The vacancy–H complex (V_O–H_i) in ordered Hf0.5Zr0.5O2 (Pc) (polar orthorhombic phase, Hf and Zr in alternate (001) planes, charge -2, spin 1/2, on the O site with 1 Hf and 2 Zr at a mean 2.11 Å, about C1 symmetry, nucleus: Zr with 1 H at 2.10 Å and 6 O at 2.10 to 2.75 Å, 3.17 Å from the atom with the most spin) was studied in r2SCAN on HSE06 geometries (remark: hardly checked against measurements for such a metal; much of the isotropic part may be the PAW potential's error; the isotropic part is numerically unsure by about 3 MHz; the orbital term is left out, and may be large; the isotropic part lacks core polarization; in a test radical the isotropic part was over 25% off the all-electron value), where its ⁹¹Zr Fermi contact term A_iso equals -45.8 MHz.
A vacancy of O in monoclinic ZrO2 (P21/c) (charge +1, spin 1/2, on the O site with 3 Zr at a mean 2.09 Å, about C1 symmetry, nucleus: Zr with 6 O at 2.05 to 2.17 Å, 4.15 Å from the atom with the most spin) was studied in PBEsol on HSE06 geometries (remark: hardly checked against measurements for such a metal; much of the isotropic part may be the PAW potential's error; the isotropic part is numerically unsure by about 3 MHz; the orbital term is left out, and may be large; the isotropic part lacks core polarization), where its ⁹¹Zr Fermi contact term A_iso equals -57.2 MHz.